DFT results

## rhombohedral In4AlSb5 (R3m, No. 160), (11-20) facet, d_slab = 6.8 Å
DFT (PBEsol) results
ionisation energy: 4.7 eV

## orthorhombic In2GaP3 (Imm2, No. 44), (010) facet, d_slab = 18.2 Å
DFT (PBEsol) results
ionisation energy: 5.1 eV

## W2CrMoO12 (Cm)
rVV10 results
remark: doubtful
hole conductivity effective mass (directional harmonic mean): 1.696 m_e
energy of mixing ΔE_mix (reference states: WMoO6 and WCrO6, both in space group Pm): 2.016 meV atom⁻¹

## TaNbW2 (P2/m)
DFT (PBE) results
average DOS within approximately ±0.4 eV of the Fermi level: 0.719 states/eV per atom
G_Hill: 75.96 GPa
Young's modulus (Voigt–Reuss–Hill average): 206.3 GPa

## tetragonal SrPd2As2 (I4/mmm, No. 139), neutral As-on-Pd antisite defect, 25-atom simulation cell
DFT (PBEsol) results
average DOS within approximately ±0.4 eV of the Fermi level: 0.413 states/eV per atom

## CrMoCN (P-6m2)
DFT (PBEsol) results
single-crystal elastic constant C33: 871.5 GPa
single-crystal elastic constant C44: 273.2 GPa
polycrystalline Poisson's ratio ν (Hill average): 0.217
polycrystalline longitudinal sound velocity: 9.433 km/s
S-wave velocity of the polycrystalline material: 5.668 km/s
θD from the mean sound velocity: 897.9 K

## Al2PAs (Pm)
HSE06 hybrid DFT results
calculated maximum bandgap in the neighbourhood of the Fermi energy: 2.051 eV
calculated gap between the highest occupied and lowest unoccupied levels: 2.051 eV

## monoclinic InGaAlAs3 (Cm, No. 8), (010) facet, d_slab = 8.3 Å
DFT (PBE) results
mean nearest-neighbour distance: 2.501 angstrom
film thickness (nucleus to nucleus): 6.866 angstrom
shortest interatomic distance d_min: 2.452 angstrom

## C, P substituting for C in a sheet, 2.08% P
r2SCAN meta-GGA results
remark: doubtful
workfunction: 4.3 eV

## rhombohedral HfZrCN (R3m, No. 160), neutral Hf vacancy defect, 28-atom cell, chemical potentials of the pure elements
DFT (PBE) results
remark: doubtful: it includes the strain energy of another functional's geometry
formation enthalpy: 5.6 eV

## lautite (CuAsS) (Pnma, No. 62), (100) facet, d_slab = 11.4 Å
DFT (PBE) results
surface energy γ: 0.3 J m⁻²

## trigonal W2S3Se (P3m1, No. 156), neutral Se vacancy defect, 24-atom cell, chemical potentials of the pure elements
PBE+D3(BJ) results
formation enthalpy: 2.8 eV

## hexagonal hafnium nitride (HfN) (P63/mmc, No. 194), (10-10) facet, d_slab = 13.6 Å
DFT (PBE) results
average DOS within approximately ±0.2 eV of the Fermi level: 0.337 states/eV per atom

## trigonal Al3PAs2 (P3m1, No. 156), neutral As-on-P antisite defect, 24-atom simulation cell
HSE06@PBE results
calculated maximum bandgap in the neighbourhood of the Fermi energy: 1.980 eV
calculated gap between the highest occupied and lowest unoccupied levels: 1.980 eV

## monoclinic HfZr2N3 (C2/m, No. 12), (100) facet, d_slab = 6.9 Å
DFT (PBE) results
average DOS within approximately ±0.2 eV of the Fermi level: 0.337 states/eV per atom

## monoclinic Sc3In2N5 (C2/m, No. 12), Pb dopant on an In site, 1 out of 6
DFT-LDA results
remark: doubtful: it includes the strain energy of another functional's geometry
substitution energy E_sub: 2.4 eV

## ScTeI, sheet
WC results
calculated maximum bandgap in the neighbourhood of the Fermi energy: 1.290 eV
calculated gap between the highest occupied and lowest unoccupied levels: 1.290 eV

## trigonal Al2GaP2As (P3m1, No. 156), (11-20) facet, d_slab = 7.8 Å
DFT (PBEsol) results
ionisation energy: 5.5 eV

## orthorhombic K2NiAs2 (Cmcm, No. 63), (100) facet, d_slab = 6.4 Å
DFT (PBE) results
ionisation energy: 1.2 eV

## BiSbSe2Te, neutral Sb vacancy defect in a sheet, 20-atom simulation cell
r2SCAN meta-GGA results
remark: doubtful
workfunction: 5.7 eV

## zinc-blende indium phosphide (F-43m, No. 216), (110) facet, d_slab = 8.3 Å
DFT (PBE) results
electron affinity: 3.7 eV
measured: electron affinity 4.38 eV (single crystal, (110) face, photoelectric threshold minus gap)

## Cd4ZnS3Se2 (Imm2)
HSE06+D3(BJ) results
calculated minimum direct band gap: 1.824 eV

## In2AlN3 (Cmc21), neutral Al vacancy, 24-atom cell, from the pure elements
DFT (PBE) results
formation enthalpy: 8.6 eV

## trigonal Mo2S3Se (P-3m1, No. 164), neutral S-on-Se antisite defect, 36-atom simulation cell
PBE+D3(BJ) results
average nearest-neighbor outward relaxation at the defect site: -0.033 angstrom
maximum host-atom displacement: 0.034 angstrom

## tetragonal Hf3TiC2N2 (P4mm, No. 99)
DFT (PBE) results
average DOS within approximately ±0.2 eV of the Fermi level: 0.248 states/eV per atom
G_Hill: 188.1 GPa
Young's modulus (Voigt–Reuss–Hill average): 449.3 GPa
single-crystal elastic constant C11: 487.8 GPa
single-crystal elastic constant C12: 140.9 GPa
single-crystal elastic constant C13: 103.8 GPa

## rhombohedral TaNbC2 (R-3m, No. 166)
rVV10 results
average DOS within approximately ±0.4 eV of the Fermi level: 0.338 states/eV per atom

## monoclinic Zn2HfSnO6 (P21/c, No. 14), (010) facet, d_slab = 10.7 Å
DFT (PBEsol) results
calculated minimum direct band gap: 1.787 eV

## monoclinic SnGeSi (Cm, No. 8), (010) facet, film thickness: 4.2 Å, termination: H
rVV10 results
electron affinity: 3.2 eV

## B2 CuPd (Pm-3m), Mn substituting for Cu, 1 in 16
DFT (PBEsol) results
remark: doubtful
average DOS within approximately ±0.4 eV of the Fermi level: 0.565 states/eV per atom
spin polarization near the Fermi level: 4.57 %

## cubic Zn4SO3 (P-43m, No. 215), F dopant on an O site, 1 out of 12
AM05 results
calculated maximum bandgap in the neighbourhood of the Fermi energy: 0.410 eV
calculated gap between the highest occupied and lowest unoccupied levels: 0.000 eV

## beta-magnesium chloride (P-3m1, No. 164), Ag dopant on a Mg site, 1 out of 9
PBE+D3(BJ) results
substitution energy E_sub: 5.1 eV

## BiSbSeTe2, sheet
PBE+D3(BJ) results
remark: doubtful
electron affinity: 4.4 eV